Calculated properties

Task: estimate the GGA-PBEsol result for W3MoSi2 (Fmm2).
Answer: formation energy -0.24 eV atom⁻¹